Calculated properties

Within r2SCAN-D4/SMD//B3LYP-D4, the reaction Si(SiH3)2(OH)-SiH3 + F⁻ (Si-Si cleavage, aqueous, Si cluster model) (plus 6 explicit H2O, etchant conc. 1 M, proceeding associatively) (remark: this method missed its lab check; rough, as its top isn't a saddle) is found to have a largest free energy barrier at 25 °C measured from the reactants or any preceding minimum of 67.2 kJ/mol and a lg(k/s⁻¹) per bond from Eyring theory at 25 °C and c(etchant) = 1 mol/L of 1.0. Within r2SCAN+rVV10, the etch step (*O)3Si(OH) + HF(g) + NH3(g) → (*O)2SiF(OH) + *OH + NH3(g) (HF breaking the Si-O back bond, with NH3 as the proton's relay) on α-cristobalite SiO2(101) with 4.9 ≡Si-OH per nm² (one OH per surface Si bearing it) (cell area 1.63 nm²) is found to have a bond distance of the new Si–F bond in the final state of 1.59 Å and a bond distance of the new O–H bond in the final state of 0.96 Å.